DFT results

[r2SCAN + defect scattering theory] Cu-Al compound CuAl2 in I4/mcm, no. 140, interstitial F atom (remark: not checked against measurements): direction-averaged residual resistivity per atomic percent in the dilute limit = 4.62 μΩ cm per at.%, residual resistivity increase per at.% of defects along [100], dilute limit = 4.84 μΩ cm per at.%, specific residual resistivity along the c axis (dilute limit) = 4.18 μΩ cm per at.%
[PBEsol + defect scattering theory] Zr-Al compound Zr3Al in Pm-3m, no. 221, Zr-on-Al antisite (remark: not checked against measurements): residual resistivity increase per at.% of defects, dilute limit = 13.6 μΩ cm per at.%